First-principles data

A (001) slab of VW intermetallic (about 9 Å thick ({110} on the underlying cubic axes), with Cr for the outermost V) was studied in GGA-PBEsol, where its average nearest-neighbor distance equals 2.550 Å, its height difference Δz between the highest and lowest atoms equals 6.325 Å and its nearest-neighbour distance from a substitution site to the rest of the slab equals 2.506 Å.
Within GGA-PBEsol, Ca2MgS3 (calcium magnesium sulfide) (#71) (remark: doubtful) is found to have an electron band mass of 0.42 mₑ.
Nb2CoIr5 intermetallic (#139) was studied in GGA-PBEsol, where its formation energy per atom equals -0.5 eV per atom.
The (010) face of Nb2NiAs (niobium nickel arsenide) (#11) (7.2 Å film) was studied in r²SCAN, where its surface energy γ equals 2.3 J/m2.
Within SG4, Al incorporated on the Ge sublattice in CaLaPd4Ge2 (calcium lanthanum palladium germanide) (#187) (1 in 8) (remark: doubtful: it includes the strain energy of another functional's geometry) is found to have a substitutional energy of -0.1 eV.
Within r2SCAN+D3(BJ), the (100) face of SrSeO3 (#11) (16.9 Å film) is found to have an EA of 1.0 eV.
Within BEEF-vdW, neutral antisite Zn on the Hf sublattice (18-fold site) in Hf3Cu2Zn9 intermetallic (#12) (28-atom cell, from the pure elements) (remark: doubtful: it includes the strain energy of another functional's geometry) is found to have an E_f of 0.8 eV.
Within r²SCAN, N incorporated on the O sublattice (site 1 of 7) in Y3TaO7 (yttrium tantalum oxide) (#2) (1 in 28) is found to have a total spin moment per cell of 1 μB and a maximum local spin moment of 0.692 μB.
A neutral vacancy on the O sublattice (6-fold site) in SrNbO3 (strontium niobium oxide) (#140) (40-atom cell, from the pure elements) was studied in TM (remark: doubtful: it includes the strain energy of another functional's geometry), where its E_f equals 6.2 eV.
PdZn5 intermetallic (#65) was studied in GGA-PBEsol, where its electronic density of states near the Fermi level (within about 0.2 eV) equals 0.245 states/eV per atom.
Within WC, HfTi5NbN7 (Imm2) (remark: doubtful: it includes the strain energy of another functional's geometry) is found to have a formation energy per atom of -2.0 eV per atom.
Within vdW-DF, Si incorporated on the Ge sublattice (site 1 of 2) in Al2Ge2O7 (#11) (1 in 8) (remark: doubtful: it includes the strain energy of another functional's geometry) is found to have a substitutional energy of -3.5 eV.